Calculations on an ordered monolayer of the amine C10H6F17N (R-NH2 → RNH2*, R = 1H,1H,2H,2H-perfluorodecyl) on clean GaN(10$\bar{1}$0) (2.03 × 10¹⁴ molecules/cm², 1 per cell) with r2SCAN+rVV10 on rev-vdW-DF2 geometries (remark: not checked against measurements; protons moved, so the layer isn't quite the equation's product) yield an energy of reaction per attached molecule starting from the unfunctionalised substrate and the gas (negative if downhill) of -3.22 eV.